{"compound": "C10H12Cl4CoN2", "space_group": "#2", "method": "r2SCAN+rVV10", "depth of the other spin channel's band edge below the valence band maximum [eV]": 0.93, "opposite-spin CBM relative to the overall CBM [eV]": 0.01}